[HSE06 (partly with r2SCAN force constants) + T-matrix and Boltzmann transport] 3C-SiC (space group F-43m), Ga_{C} defect, charge -1, defect conc. 1E20 cm-3, w/o free-carrier scattering (remark: the same calculation in r2SCAN missed its lab check on dopants that give free carriers; may not be converged in the phonon mesh): lattice thermal conductivity at 300 K (with only the defect's mass change) = 251 W/(m K)
[r2SCAN + T-matrix and Boltzmann transport] beta-Ga2O3 (space group C2/m), Sn on Ga's site, octahedral Ga site, charge +1, no free-carrier scattering, 1e20 defects/cm³, averaged over directions (remark: this method missed its lab check on dopants that give free carriers; the defect's scattering is probably a little low): lattice thermal conductivity at 300 K (with only the defect's force-constant change) = 18.1 W/(m K)
[r2SCAN + T-matrix and Boltzmann transport] α-Al2O3 (space group R-3c), Ir_{Al} defect, neutral defect, directionally averaged (remark: this method missed its lab check): lattice thermal conductivity at 300 K (1e17 defects/cm³) = 39.5 W/(m K), lattice thermal conductivity at 300 K (1e18 defects/cm³) = 39.1 W/(m K), lattice thermal conductivity at 300 K (1e19 defects/cm³) = 36.4 W/(m K), lattice thermal conductivity at 300 K (1e20 defects/cm³) = 25.7 W/(m K), lattice thermal conductivity at 300 K (1e21 defects/cm³) = 10.9 W/(m K)
[r2SCAN + T-matrix and Boltzmann transport] GaAs, S_{As} defect, charge +1, defect conc. 1E20 cm-3, w/o free-carrier scattering (remark: this method missed its lab check on dopants that give free carriers; the defect's scattering is probably a little low): lattice thermal conductivity at 300 K (free paths limited by boundaries to 20 nm) = 6.58 W/(m K), lattice thermal conductivity at 300 K (free paths limited by boundaries to 100 nm) = 14.4 W/(m K), lattice thermal conductivity at 300 K (free paths limited by boundaries to 1000 nm) = 26.3 W/(m K)
[PBEsol (partly with r2SCAN force constants) + T-matrix and Boltzmann transport] c-In2O3, B_{i} defect, charge +3, defect conc. 1E20 cm-3, w/o free-carrier scattering (remark: the same calculation in r2SCAN missed its lab check on dopants that give free carriers; the defect's scattering is probably a little low): lattice thermal conductivity at 300 K (free paths limited by boundaries to 20 nm) = 2.91 W/(m K), lattice thermal conductivity at 300 K (free paths limited by boundaries to 100 nm) = 4.39 W/(m K), lattice thermal conductivity at 300 K (free paths limited by boundaries to 1000 nm) = 7.10 W/(m K)
[r2SCAN + T-matrix and Boltzmann transport] cubic BAs, P_{As} defect, neutral point defects, number density 1·10²⁰ cm⁻³ (remark: this method missed its lab check): lattice thermal conductivity at 300 K (free paths limited by boundaries to 20 nm) = 20.5 W/(m K), lattice thermal conductivity at 300 K (free paths limited by boundaries to 100 nm) = 63.6 W/(m K), lattice thermal conductivity at 300 K (free paths limited by boundaries to 1000 nm) = 161 W/(m K)
[HSE06 (partly with r2SCAN force constants) + T-matrix and Boltzmann transport] ZnInGaO4 (space group R3m), Nb on Ga's site, ordered model, charge +2, no free-carrier scattering, averaged over directions (remark: the same calculation in r2SCAN missed its lab check on dopants that give free carriers; the defect's scattering is probably a little low; the real, disordered material conducts heat much less well): lattice thermal conductivity at 300 K (1e17 defects/cm³) = 25.4 W/(m K), lattice thermal conductivity at 300 K (1e18 defects/cm³) = 25.4 W/(m K), lattice thermal conductivity at 300 K (1e19 defects/cm³) = 25.1 W/(m K), lattice thermal conductivity at 300 K (1e20 defects/cm³) = 22.7 W/(m K), lattice thermal conductivity at 300 K (1e21 defects/cm³) = 14.8 W/(m K)
[r2SCAN + T-matrix and Boltzmann transport] zincblende GeSi, Pd_{Ge} defect, ordered host, defect in charge state 0 (remark: this method missed its lab check; rough, as it's largely extrapolated to long waves; rough, as its electronic state depends on the k-points; the real, disordered material conducts heat much less well; rough, as an atom is too loosely held to be harmonic): lattice thermal conductivity at 300 K (1e21 defects/cm³) = 4.24 W/(m K)